DFT results

Ba2HfS4 (space group I4/mmm) was studied in r2SCAN+rVV10, where its mean Ba on-site force constant equals 56 N/m, its mean Hf on-site force constant equals 200 N/m and its mean S on-site force constant equals 104 N/m. Within r2SCAN+rVV10, P (space group P-3m1) is found to have a mean P on-site force constant of 189 N/m. Within r²SCAN, ErBi2O4I (space group #123) is found to have a mean Er on-site force constant of 174 N/m, a mean Bi on-site force constant of 210 N/m, a mean O on-site force constant of 152 N/m and a mean I on-site force constant of 45 N/m. Ta (space group Im-3m) was studied in r²SCAN, where its mean Ta on-site force constant equals 149 N/m. BaCu(TeO3)2 (space group #15) was studied in r²SCAN, where its mean Ba on-site force constant equals 77 N/m, its mean Cu on-site force constant equals 232 N/m, its mean Te on-site force constant equals 511 N/m and its mean O on-site force constant equals 205 N/m. KDyS2 (space group #166) was studied in r2SCAN+rVV10, where its mean K on-site force constant equals 43 N/m, its mean Dy on-site force constant equals 140 N/m and its mean S on-site force constant equals 101 N/m. Fe7Co (space group #123) was studied in r²SCAN, where its mean Fe on-site force constant equals 178 N/m and its mean Co on-site force constant equals 184 N/m. Within r2SCAN+rVV10, Ba5Sb2O2 (space group P4/mmm) is found to have a mean Ba on-site force constant of 63 N/m, a mean Sb on-site force constant of 56 N/m and a mean O on-site force constant of 63 N/m. Within r²SCAN, Li3Sc(BO3)2 (space group #14) is found to have a mean Li on-site force constant of 72 N/m, a mean Sc on-site force constant of 276 N/m, a mean B on-site force constant of 617 N/m and a mean O on-site force constant of 321 N/m. Within r²SCAN, SrAuSi3 (space group #107) is found to have a mean Sr on-site force constant of 73 N/m, a mean Au on-site force constant of 125 N/m and a mean Si on-site force constant of 112 N/m. Within r²SCAN, BaMg5Si3 (space group #63) is found to have a mean Ba on-site force constant of 41 N/m, a mean Mg on-site force constant of 78 N/m and a mean Si on-site force constant of 92 N/m. RhAsTe (space group #198) was studied in r²SCAN, where its mean Rh on-site force constant equals 225 N/m, its mean As on-site force constant equals 180 N/m and its mean Te on-site force constant equals 198 N/m. Within r²SCAN, SrPt(BO3)2 (space group #148) is found to have a mean Sr on-site force constant of 114 N/m, a mean Pt on-site force constant of 720 N/m, a mean B on-site force constant of 602 N/m and a mean O on-site force constant of 352 N/m. Sr2Ca3Sb4 (space group #14) was studied in r2SCAN+rVV10, where its mean Sr on-site force constant equals 56 N/m, its mean Ca on-site force constant equals 64 N/m and its mean Sb on-site force constant equals 78 N/m. Mg2Al2S5 (space group P-3m1) was studied in r2SCAN+rVV10, where its mean Mg on-site force constant equals 94 N/m, its mean Al on-site force constant equals 203 N/m and its mean S on-site force constant equals 142 N/m. Within r²SCAN, InAlRuO6 (space group #163) is found to have a mean In on-site force constant of 188 N/m, a mean Al on-site force constant of 275 N/m, a mean Ru on-site force constant of 605 N/m and a mean O on-site force constant of 225 N/m. Within r2SCAN+rVV10, In5As3S3 (space group #25) is found to have a mean In on-site force constant of 144 N/m, a mean As on-site force constant of 164 N/m and a mean S on-site force constant of 114 N/m. ordered Hf0.75Ti0.25O2 (space group #2) was studied in r²SCAN, where its mean Hf on-site force constant equals 387 N/m, its mean Ti on-site force constant equals 310 N/m and its mean O on-site force constant equals 230 N/m. LaPdIn2 (space group #63) was studied in r²SCAN, where its mean La on-site force constant equals 81 N/m, its mean Pd on-site force constant equals 73 N/m and its mean In on-site force constant equals 83 N/m. YCoB2 (space group #62) was studied in r²SCAN, where its mean Y on-site force constant equals 200 N/m, its mean Co on-site force constant equals 162 N/m and its mean B on-site force constant equals 231 N/m. Na2LiIrO4 (space group #10) was studied in r²SCAN, where its mean Na on-site force constant equals 77 N/m, its mean Li on-site force constant equals 47 N/m, its mean Ir on-site force constant equals 668 N/m and its mean O on-site force constant equals 208 N/m. Fe6AlGe (space group #123) was studied in r²SCAN, where its mean Fe on-site force constant equals 157 N/m, its mean Al on-site force constant equals 162 N/m and its mean Ge on-site force constant equals 156 N/m. Within r²SCAN, Ag2PdCr2S6 (space group #12) is found to have a mean Ag on-site force constant of 77 N/m, a mean Pd on-site force constant of 296 N/m, a mean Cr on-site force constant of 190 N/m and a mean S on-site force constant of 156 N/m. Within r2SCAN+rVV10, C2H7NS (space group Cc) is found to have a mean C on-site force constant of 759 N/m, a mean H on-site force constant of 221 N/m, a mean N on-site force constant of 863 N/m and a mean S on-site force constant of 165 N/m.